DFT results

the aqueous cleavage of the Si-C bond of Si(OH)3-CH2SiH3 (a cluster model of SiC or SiCO) by HF, 2 further explicit waters, etchant at 1 mol/L, dissociative path by ωB97M-V/SMD//B3LYP-D4 (remark: this method missed its lab check) -> Δ‡G at 25 °C (greatest increase from the reactants or any preceding local minimum) 160.3 kJ/mol, log10(k_Eyring/s⁻¹) per bond at 25 °C with 1 mol/L etchant -15.3, base-10 logarithm of the second-order rate constant per bond in L/(mol·s) from the Eyring equation at 25 °C and infinite dilution -15.3
O-transfer step from adsorbed HCO to the Co(0001) surface, HCO* → CH* + O* by r2SCAN+rVV10//rev-vdW-DF2 (remark: the same calculation in rev-vdW-DF2 missed its lab check) -> transition-state energy relative to the adsorbed reactant 0.76 eV
SeH(SiH3)⁻(g) → SeH⁻(g) + SiH3(g) by ωB97M-V//ωB97X-D3(BJ) (remark: not checked against measurements; the ion is at best metastable) -> energy change on dissociation at 0 K 0.84 eV
gas-phase reaction HfCp2Me2 → HfCpMe2 + Cp by ωB97M-V//PBE0-D3(BJ) (remark: not checked against measurements) -> reaction enthalpy for bond cleavage at 298 K 441.5 kJ/mol, Gibbs free energy change of the reaction at 298 K and 1 bar 369 kJ/mol, Gibbs free energy change of the reaction at 500 K and 1 bar 322 kJ/mol, Gibbs free energy change of the reaction at 700 K and 1 bar 277 kJ/mol
NH2 adsorbed on TiN(111) with O occupying all sites of the next N layer, coverage 1.08 per nm², intact by r2SCAN+rVV10 (remark: an idealized termination; a bond of the surface opens) -> length of the shortest adsorbate-to-surface N-Ti bond 1.87 Å, largest change in N-H bond length on adsorption -0.014 Å
unsupported 12-cation-layer (101) slab cleaved from ferroelectric o-ZrO2 (Pca21), polar axis c, bare, faces named by its polarization as cut by PBEsol on r2SCAN+rVV10 geometries (remark: not checked against measurements; the film left that phase as it relaxed, and what it became depends on the search) -> slab energy in excess of the bulk crystal divided by the total area of both surfaces 1.732 J m-2, energy difference E − E_m (m: bulk monoclinic P21/c phase) 386.4 meV per cation, vacuum-level shift on going from the negatively to the positively polarised face 0.01 eV
amorphous In-Ga-Zn oxide (In:Ga:Zn = 3:2:1), In atom (with a share of the trapped electrons; neighbours O at 2.07, 2.18, 2.22, 2.31 and 2.48 Å; nearest metal In at 2.87 Å; 4.16 Å from the defect) at interstitial H (charge -1; as a hydroxyl; nearest metals Zn at 2.5 Å, Ga at 2.5 Å, In at 2.7 Å, In at 2.8 Å and Ga at 3.0 Å) by LAK ΔSCF on r2SCAN geometries (remark: not checked against measurements; a learned potential made the glass; metals trap two of the electrons, and in HSE06 such forms are almost never as stable as charge +1; without the cell's charged background, about 0.2 eV higher per unit of positive charge) -> indium 3d core-level binding energy minus its mean value in the film without defects -0.18 eV
bixbyite indium sesquioxide (Ia-3), Y substitutional on In (Y_{In}), charge +1, spin 1/2, on the In site with 6 O at a mean 2.19 Å, about C2 symmetry, nucleus: In with 6 O at 2.15 to 2.18 Å, 2.15 Å from the atom with the most spin by r2SCAN on HSE06 geometries (remark: the isotropic part lacks core polarization) -> A_iso(¹¹⁵In) -195 MHz, b(¹¹⁵In) (A∥ = a + 2b) -4.94 MHz
rutile TiO2 with 2 Sc for Ti and 1 O vacancy in 8 formula units, lowest arrangement found, (110) film clamped to the lattice of MoO2, space group Cm by PBEsol (remark: not checked against measurements; for one orientation of the dopants) -> theoretical band gap E_g 2.63 eV
the gas-phase reaction Al(CH3CH(CH2)CH3)2Br → Al(CH3CH(CH2)CH3)(CH3)Br + CH3CHCH2 by ωB97M-V//PBE0-D3(BJ) (remark: not checked against measurements) -> heat of reaction, ΔH, at 298 K 80.4 kJ/mol
P-4m2 Si3Ge doped with 1.5×10²¹ cm⁻³ B (4.17% of the Si sites), ordered alloy, periodic array of neutral dopants, site beside 4 Si, at the undoped r2SCAN lattice, a competing form, moved to the site beside 2 Si and 2 Ge, site symmetry mm2 by r²SCAN (remark: not checked against measurements) -> E_rel vs. the preferred configuration of -42m site symmetry 0.120 eV, mean radius R_1 of the first coordination shell of B 2.125 Å, shortest B nearest-neighbor distance 2.094 Å, maximum B–ligand bond length 2.156 Å, off-centre displacement of boron 0.02 Å
H⁺ fragment ion production via e⁻ + TiHCl2 → TiCl2 + H⁺ + 2e⁻ in the gas phase by PBE0-D3(BJ)//ωB97X-D3(BJ) (remark: not checked against measurements) -> E_th (thermochemical, 0 K) 15.97 eV
amorphous InGaZnO_x (In/Ga/Zn molar ratio 4/2/3), Zn atom (bonded to 4 O; 3.05 Å from the defect) at interstitial H (charge -1; as a hydroxyl; nearest metals In at 2.6 Å, In at 2.7 Å, In at 3.0 Å, Zn at 3.0 Å and In at 3.2 Å) by HSE06 on r2SCAN geometries (remark: such values missed their lab check; a learned potential made the glass; metals trap two of the electrons, and in HSE06 such forms are almost never as stable as charge +1) -> ⁶⁷Zn NMR quadrupolar coupling parameter C_Q -30.4 MHz
otherwise H-terminated Si(001)-(2×1), reaction Si3H8(g) → Si3H7* + H* (dissociative adsorption) at the two atoms of one dimer (bare Si and bare Si), 2.36 nm² cell by r2SCAN+rVV10 -> vibrational zero-point contribution to the energy barrier from the adsorbed state -0.01 eV, zero-point correction to E_TS − E(separated reactants) 0.01 eV, ZPE(adsorbed pre-reaction complex) − ZPE(separated reactants) 0.03 eV, zero-point correction to the reaction energy (from the separated reactants to the product) 0.05 eV
1.3×10²¹ cm⁻³ Bi-doped SiC (polytype 4H, P63mc, Si-site dopant fraction 2.78%), periodic array of neutral dopants, site beside 4 C (quasi-cubic), at the undoped r2SCAN lattice, site symmetry 3m, no spin-orbit coupling by LAK on r2SCAN geometries (remark: not checked against measurements; another form is close in energy, and other methods may prefer it; its carriers are neither clearly free nor bound) -> conduction band edge shift ΔE_c on doping (lowest split level) -0.339 eV, unfolded spectral weight of the lowest component of the split conduction band minimum 41 %, shift of the second-lowest split CBM level upon doping -0.012 eV, spectral weight carried by the second-lowest level arising from the conduction-band-edge splitting 48 %, dopant-induced energy shift of the third-lowest level arising from conduction-band-edge splitting 0.477 eV, spectral weight of the third-lowest level into which the conduction band edge splits 7 %
Ni(dmap)2 adsorbed on Ni-terminated δ-Ni2Si(100) (axes b < a < c) precovered with 5.1 I per nm², 1.57 nm² cell, dmap: 1-dimethylamino-2-propoxide by RPBE//rev-vdW-DF2 (remark: the same calculation in rev-vdW-DF2 missed its lab check on clean surfaces; it binds differently on the clean surface) -> adsorption energy relative to that on the clean surface (positive = destabilized) 0.40 eV
Mg:HfO2 in the non-polar Pbcn phase, with Mg on 6.25% of cation sites and compensating V_O on 3.12% of O sites, stress-free, one quasi-random Hf30Mg2O62 cell by r2SCAN+rVV10 (remark: not checked against measurements) -> energy relative to the polar orthorhombic Pca2_1 phase 94.4 meV per formula unit
perovskite-structured BaTiO3, (110) film at -2% biaxial strain, space group Amm2, pseudocubic axes a ≤ b, single domain at 0 K and fixed strain by r2SCAN+rVV10 with PBEsol's Born charges and ε∞ (remark: this method missed its lab check; the cell is polar, so this may be a frozen ferroelectric's response) -> smallest principal component of the static permittivity tensor 34.7, intermediate principal static relative permittivity 47.6, largest principal component of the total (electronic + ionic) static dielectric tensor 284
gaseous ReMe4, name: tetramethylrhenium by CCSD(T)//ωB97X-D3(BJ) -> vertical IE 6.31 eV
beta-trisilicon tetranitride, O–O defect pair (O_{i}–O_{i}), charge -1, spin 1/2, about C1 symmetry, nucleus: N with 1 N at 1.36 Å and 2 Si at 1.73 to 1.75 Å, 1.36 Å from the atom with the most spin by HSE06 (remark: the sign means little, as η is near 1) -> C_Q(¹⁴N) -4.71 MHz, EFG asymmetry parameter η 0.91
Hf0.5Zr0.5O2 (polar orthorhombic Pca2₁) doped with Mg on 6.25% of the cation sublattice and charge-balanced by vacancies on 3.12% of O sites, (001) film at 0% biaxial strain, one quasi-random Hf15Zr15Mg2O62 cell, single domain, axis 1 the long one and 3 along the polarization as counted from fluorite by r2SCAN+rVV10 (remark: not checked against measurements) -> effective piezoelectric coefficient d33,f of a clamped film along the film normal -1.84 pm/V
aqueous conversion of [Ge(HPO4)(OH)4]²⁻ (trigonal bipyramidal, singlet, ligand bound by 1 phosphoryl O, protonated at phosphoryl O) to [Ge(PO4)(OH)3]²⁻ (trigonal bipyramidal, singlet, ligand bound by 2 phosphoryl O), balanced by liquid water; ligand, in any protonation state: phosphate by LC-ωPBE-D3(BJ)/SMD//B3LYP-D4 with no outer waters (remark: not checked against measurements) -> ΔG⦵ at 25 °C 2.3 kJ/mol
α-cristobalite SiO2(101) slab bearing 4.9 single silanols (≡Si-OH) per square nanometer of surface, band of the O-H stretch of OH bonded to Si (2 modes per cell) at the reacting site before the step O-H* + Hf(NEtMe)4 → O-Hf(NEtMe)3* + HNEtMe, 1.6 nm² cell by r2SCAN+rVV10 (remark: not checked against measurements) -> IR intensity per cell from the dynamic dipole normal to the surface 8.9 km/mol
SiCl adsorbed on Rh(111) precovered with 7.9 CO per nm², 1.01 nm² cell by r2SCAN+rVV10//rev-vdW-DF2 (remark: the same calculation in rev-vdW-DF2 missed its lab check on clean surfaces; the slab's lower magnetic state isn't used) -> E_form (ref. SiH4(g), HCl(g), H2(g)) -2.67 eV, adsorption energy relative to that on the clean surface (positive = destabilized) 0.40 eV